{"compound": "NbC2", "space_group": "P6/mmm", "method": "PBE", "volume [Å³ per atom]": 9.2}
{"compound": "Ag₂H", "space_group": "P-3m1", "method": "LDA", "volume [Å³ per atom]": 11.6}